When an O atom (bonded to 2 In, 1 Ga and 1 Zn at 1.85 to 2.25 Å) in reduced-density amorphous InGaZnO$_{4}$ (ρ = 5.24 g cm⁻³) (defect-free, quenched sample 7) is calculated with LAK on r²SCAN geometries (remark: such values missed their lab check; a learned potential made the glass), the nuclear quadrupole coupling constant C_Q of ¹⁷O is -1.83 MHz.
When an O atom (bonded to 4 In; 3.92 Å from the defect) at interstitial H (charge -1; as H on metal; nearest metals In at 1.8 Å, In at 2.0 Å, In at 2.5 Å, In at 3.3 Å and In at 3.7 Å) in In$_{2}$O$_{3}$ with an amorphous structure is calculated with HSE06 on r²SCAN geometries (remark: such values missed their lab check; a learned potential made the glass; usually not the lowest form at this charge), the nuclear quadrupole coupling constant C_Q of ¹⁷O is -2.83 MHz.